First-principles data

| compound | space group | case | experiment | theory | remark | net spin moment [μ_B/atom] |
|---|---|---|---|---|---|---|
| EuHg | Pm-3m | - | - | LDA (VWN) | - | 3.49 |
| U2SbN2 | P-3m1 | - | - | DFT (LDA) | - | 0.20 |
| vanadium dioxide | Fmm2, orthorhombic | keeping the TaO₂ lattice | - | HSE06+D3(BJ) | - | 0.33 |
| TiBrI₂ | Ama2, orthorhombic | +2% [010] uniaxial strain | - | vdW-DF-cx | doubtful: the k-mesh, or the interpolation on it, may be too coarse | 0.12 |
| PdFe₂CoNi | P4mm, tetragonal | - | - | DFT-PBEsol | - | 1.62 |
| MnNi₃Co₃Pt | P4mm, tetragonal | - | - | DFT-PBEsol | - | 1.30 |
| Fe2Pt3Ni2 | Cm | - | - | DFT (r2SCAN) | - | 1.24 |
| UAu₂ | Cmmm, orthorhombic | - | - | DFT-PBEsol | - | 0.00 |
| Co₇Sn | Fm3̄m, cubic | - | - | DFT (LDA) | - | 1.21 |
| Mn₃FeGe₂F₁₂ | C2, monoclinic | - | - | r²SCAN+rVV10 | - | 1.06 |
| HgFe | P4/mmm, tetragonal | keeping the PtFe lattice | - | GAM | - | 0.00 |
| PdCo2Pt5Ni2 | P2/m | - | - | optB86b-vdW | - | 0.69 |
| CoFe2Ni9 | P4/mmm | - | - | DFT-PBEsol | - | 1.04 |
| Ba₂CoPO₆ | Fm3̄m, cubic | ferromagnetic (001) planes stacked antiferromagnetically | - | DFT (LDA) | - | 0.00 |
| lanthanum ferrite | R3̄c, rhombohedral | collinear uudd ordering | LaFeO3 (orthorhombic perovskite, Pnma): saturation moment per atom 0.0088 μB (single crystal, in a saturating field, weak ferromagnetic moment of canted antiferromagnet, bulk) | WC | - | 0.00 |
| Co₅Al₇ | Amm2, orthorhombic | [100], [010] shear strain component = +4.5% | - | DFT-PBEsol | - | 0.06 |